compound	symmetry	case	theory	result
MgNi4S6	R-3, #148	-1.5% strain along [0001], no Poisson relaxation	r2SCAN meta-GGA	average nearest-neighbor distance ⟨dNN⟩ 2.305 angstrom; shortest bond length from S to its first coordination sphere 2.284 angstrom; longest center-to-vertex distance in the S coordination polyhedron 2.468 angstrom
NbFe3	Fm-3m, #225	lattice fixed to that of NbW3	DFT (PBEsol)	average nearest-neighbor distance ⟨dNN⟩ 2.752 angstrom; mean distance between the iron site and the 8 closest atoms 2.752 angstrom
In4Al2B2Sb3As5	Amm2, #38	strained +2.25% in shear between [100] and [010]	r2SCAN meta-GGA	average nearest-neighbor distance ⟨dNN⟩ 2.381 angstrom; shortest bond length from Al to its first coordination sphere 2.449 angstrom; longest center-to-vertex distance in the Al coordination polyhedron 2.619 angstrom
VW3CN3	P3m1, #156	strained +1.5% in shear between [11-20] and [1-100]	DFT (PBEsol)	average nearest-neighbor distance ⟨dNN⟩ 2.140 angstrom; shortest bond length from W to its first coordination sphere 2.140 angstrom; longest center-to-vertex distance in the W coordination polyhedron 2.194 angstrom
half-Heusler NbCoSb	-	under biaxial strain of +2.4% in the (001) plane, other dimensions fixed	DFT (PBEsol)	average nearest-neighbor distance ⟨dNN⟩ 2.595 angstrom; shortest bond length from Co to its first coordination sphere 2.595 angstrom; longest center-to-vertex distance in the Co coordination polyhedron 2.595 angstrom
CdPbO2	P4mm, #99	lattice fixed to that of MgPbO2	rev-vdW-DF2	average nearest-neighbor distance ⟨dNN⟩ 2.260 angstrom; mean distance between the cadmium site and the 4 closest atoms 2.207 angstrom
Tl3NbSe4	I-43m, #217	under biaxial strain of +2% in the (110) plane, other dimensions fixed	DFT (PBE)	average nearest-neighbor distance ⟨dNN⟩ 2.759 angstrom; shortest bond length from Nb to its first coordination sphere 2.420 angstrom; longest center-to-vertex distance in the Nb coordination polyhedron 2.423 angstrom
GaAlN2	P3m1, #156	under biaxial strain of +2% in the (11-20) plane, other dimensions fixed	DFT (PBEsol)	average nearest-neighbor distance ⟨dNN⟩ 1.934 angstrom; shortest bond length from N to its first coordination sphere 1.926 angstrom; longest center-to-vertex distance in the N coordination polyhedron 1.992 angstrom
CdSc2S4	I-4, #82	lattice fixed to that of CdAl2S4	DFT (PBE)	average nearest-neighbor distance ⟨dNN⟩ 2.428 angstrom; mean distance between the scandium site and the 4 closest atoms 2.415 angstrom
Co2PdNiGe4	Pm, #6	under biaxial strain of +1.5% in the (001) plane, other dimensions fixed	DFT (PBEsol)	average nearest-neighbor distance ⟨dNN⟩ 2.360 angstrom; shortest bond length from Co to its first coordination sphere 2.286 angstrom; longest center-to-vertex distance in the Co coordination polyhedron 2.884 angstrom
TiSSe	-	sheet, +3% uniaxial strain in its plane, at right angles to a shortest lattice vector	DFT (PBEsol)	average nearest-neighbor distance ⟨dNN⟩ 2.440 angstrom; height difference Δz between the highest and lowest atoms 2.934 angstrom; shortest bond length from Se to its first coordination sphere 2.549 angstrom; longest center-to-vertex distance in the Se coordination polyhedron 2.580 angstrom; lateral strain ε_lat (in-plane) -0.643 %
zirconium monocarbide (ZrC)	F-43m, #216	lattice fixed to that of SnC	DFT (PBEsol)	average nearest-neighbor distance ⟨dNN⟩ 2.179 angstrom; mean distance between the zirconium site and the 4 closest atoms 2.179 angstrom